compound	case	theory	remark	infrared intensity (per cell, field normal to the surface) [km/mol]
amorphous SiO2 surface with 4.1 OH groups per nm²	band of the O-H stretch of OH bonded to Hf (the lower in wavenumber of 2 such; one mode per cell) at the reacting site before the step O-H* + O-Hf(OH)3* → (O)2Hf(OH)2* + H2O (earlier: HfCl4 binds at O-H and loses Cl as HCl, then H2O replaces the grafted group's Cl with OH, releasing HCl (three times)), A_cell = 1.5 nm²	r²SCAN+rVV10	not checked against measurements; one small patch, and a learned potential made the glass	29